Calculated properties

We ran rev-vdW-DF2 on MoOCl₄* → MoCl₄* + O* on Mo(321) already carrying 7.2 × 10¹⁴ CH₃/cm² (cell cross-section 1.11 nm^2) (remark: this method missed its lab check on clean surfaces' barriers; the barrier may be too high, as the path starts above the reactants' lowest state; the layer rearranges into a higher form than its reference, and a lower one may exist; the search may have missed a lower arrangement of the layer; the clean surface's value is doubtful) and found that its change in transition-state energy from the clean surface, with both energies relative to the gas is 4.79 eV.

We ran RPBE//rev-vdW-DF2 on the reaction Ru(cymene)(chd)* → Ru(cyclo[CH2CHCHCHCHCH])(cymene)* + H* on Ru(10-15) precovered with 5.9 CO per nm² (1.69 nm² cell, chd: 1,3-cyclohexadiene, cymene: p-cymene) (remark: the barrier may be too high, as the path starts above the reactants' lowest state) and found that its change in transition-state energy from the clean surface, with both energies relative to the gas is 3.71 eV.

We ran r2SCAN+rVV10//rev-vdW-DF2 on the reaction (CH3)2NNH2* → N(CH3)2* + NH2* on Ir(111) precovered with 3.1 acac per nm² (1.61 nm² cell, acac: acetylacetonate) (remark: the same calculation in rev-vdW-DF2 missed its lab check on clean surfaces' barriers; the layer has a lower arrangement that the search missed; the layer rearranges into a higher form than its reference, and a lower one may exist; the search may have missed a lower arrangement of the layer; it binds differently on the clean surface; the clean surface's cell may differ in width) and found that its change in transition-state energy from the clean surface, with both energies relative to the gas is 1.39 eV.

We ran rev-vdW-DF2 on the transfer of one hydrogen atom from CH₃CH₂OH* to the surface, leaving CH₂CH₂OH*, on Rh(111) initially covered with 1.9 Cp rings/nm² (cell cross-section 1.57 nm^2) (remark: this method missed its lab check on clean surfaces' barriers; it binds differently on the clean surface; the clean surface's cell may differ in width) and found that its change in transition-state energy from the clean surface, with both energies relative to the gas is 0.21 eV.